Within PBEsol ΔSCF on r²SCAN+rVV10 geometries, a surface Al atom (bonded to 9 Al, and to C of the adsorbate; 0.1 Å above the adsorbate-free surface's top heavy atom; one of 2 alike) beside the adsorbed product of the step W(CO)5* → W(CO)4* + CO* (earlier: W(CO)6 dissociates at its bond to CO) on pristine aluminum (111) substrate (areal coverage of 0.91 per square nanometer) (remark: its lab check passed, but had no case like this; the product may have lower forms) is found to have an Al 2p3/2 binding energy (referenced to the Fermi level, calibrated to one measured line) of 72.86 eV and an Al 2p3/2 BE shift from the substrate signal of 0.21 eV.

Within HSE06 ΔSCF on r²SCAN+rVV10 geometries, a surface Al atom (bonded to 6 O; 1.6 Å below the adsorbate-free surface's top heavy atom) beside reacted H2S (split into SH (on Al) and H (on O)) on hydroxylated α-Al2O3(1-102), with 4.1 terminal OH and 4.1 bridging OH per nm² (coverage 0.82 per nm²) (remark: its lab check passed, but had no case like this; its calibration, in a metal, may not carry over; other products may be lower) is found to have an Al 2p3/2 core ionization energy (relative to the vacuum level of the surface with no adsorbate, calibrated using one experimental peak) of 79.18 eV.

Within PBEsol ΔSCF on r²SCAN+rVV10 geometries, an Al atom (bonded to 2 C and Cl, and to N of the surface) of intact adsorbed AlMe2Cl on AlN(10-10), with one NH2 on each top Al and one H on each top N (coverage 1.08 per nm²) (remark: its lab check passed, but had no case like this; its calibration, in a metal, may not carry over) is found to have an Al 2p3/2 core ionization energy (relative to the vacuum level of the surface with no adsorbate, calibrated using one experimental peak) of 77.19 eV.